Computed values

At the hybrid DFT (HSE06) level, WZn2MgN4 (I-42m, no. 121) shows an E_form of -0.48 eV per atom.
According to DFT-PBEsol, a CSi7(100) slab (C2/m, no. 12) (11.2 Å thick film) has a surface energy of -0.50 J/m².